compound	space group	theory	remark	result
Cd7MgSSe7	P3m1	GGA-PBEsol	-	hole conductivity effective mass (directional harmonic mean) 0.253 m_0; Hill shear modulus 15.10 GPa; VRH-averaged elastic modulus E 41.30 GPa; c11 73.57 GPa; c12 44.56 GPa
Ba2TiOS3	Immm	r²SCAN	-	hole conductivity effective mass (directional harmonic mean) 0.639 m_0
BeCdGeO4	I-4	DFT-LDA	-	hole conductivity effective mass (directional harmonic mean) 2.086 m_0
BaMgN12	F222	PBEsol+D3	doubtful	hole conductivity effective mass (directional harmonic mean) 1.815 m_0